DFT results

DFT (r2SCAN) predicts that a Sn4Cu2Ni(010) slab in C2/m, #12 (4.1-Å-thick slab) has a surface energy of 0.82 J/m2.
hybrid DFT (HSE06) predicts that AlGa2Hf2 in P4/mbm, #127 has a density of states within about 0.4 eV of the Fermi level of 0.342 states/eV per atom.
DFT-PBEsol gives Co7Ni2 in P-31m (remark: without LO-TO splitting) a highest zone-center phonon frequency of 280 cm-1.
DFT (r2SCAN) predicts that a bismuth-for-tellurium substitution (BiTe) (site 1 of 2) in Zn3Mg3Se4Te2 in P3m1, #156 (1 out of 6) (remark: doubtful: the moment doesn't fit the electron count, so bands are partly filled on this k-mesh) has a net spin moment of the cell of 0.556 μB and a largest spin moment on one atom of 0.120 μB.
SG4 gives an AlMgCa(10-10) slab in P-62m, #189 (6.8-Å-thick slab) (remark: doubtful) a density of states within about 0.2 eV of the Fermi level of 0.851 states/eV per atom.
OFR2 gives Ti2WAl9 in Fmmm (remark: doubtful: it includes the strain energy of another functional's geometry) a formation energy of -0.35 eV/atom.
DFT (r2SCAN) predicts that a Sc2SbTe(11-20) slab in P63/mmc, #194 (8.2-Å-thick slab) has a density of states within about 0.2 eV of the Fermi level of 0.694 states/eV per atom.
DFT (r2SCAN) gives a bromine-for-oxygen substitution (BrO) in cubic TiSrO3 (1 out of 24) a computed widest gap near the Fermi level of 2.142 eV and a computed gap between filled and empty levels of 0.000 eV. In the lab, undoped TiSrO3 (Pm-3m) shows a band gap of 3.2 eV (bulk).
DFT (r2SCAN) predicts that a B5PAs2Sb2(010) slab in Imm2, #44 (5.2-Å-thick slab) has a mean distance to the nearest neighbour of 2.033 Å, a distance between the film's outermost nuclei of 3.944 Å and a shortest distance between two atoms of 1.688 Å.
DFT (r2SCAN) predicts that AgBC4PN3 in R3m has a formation energy of 0.39 eV/atom.
DFT (r2SCAN) gives a ZnTiZr4(010) slab in Cmmm, #65 (12.9-Å-thick slab) a work function of 3.86 eV.
DFT (r2SCAN) gives a silicon-for-indium substitution (SiIn) (site 3 of 7) in In7NP6 in Cm, #8 (1 out of 21) a computed gap between filled and empty levels of 0.000 eV.
EAM (force field) predicts that an Al3AgTa2(10-10) slab in P63/mmc, #194 (13.4-Å-thick slab) has a surface energy of 1.30 J/m2.
DFT (r2SCAN) gives an ordered YTe0.5S0.5(11-20) slab in P63/mmc, #194 (8.0-Å-thick slab) a surface energy of 0.99 J/m2.
DFT (r2SCAN) predicts that Pd6Y2P3 in P31m, #157 has a lattice constant a of 7.240 Å and a lattice constant c of 4.130 Å.
hybrid DFT (HSE06) predicts that an oxygen-for-nitrogen substitution (O_N) (next to 3 Nb and 3 V) in V2Nb3N5 in P-6m2, #187 (1 out of 20) has a substitution energy of -1.34 eV.